When a BaPt2Zn2(100) slab in I4/mmm, no. 139 (4.3 Å thin film) is calculated with DFT (r2SCAN), the DOS within ~0.2 eV of EF is 0.399 states/eV per atom. When a (001) slab of Ir2Ni (roughly 12 Å in thickness, a {110} face of the cubic parent, outermost iridium substituted with copper) is calculated with DFT (r2SCAN), the DOS within ~0.2 eV of EF is 1.190 states/eV per atom.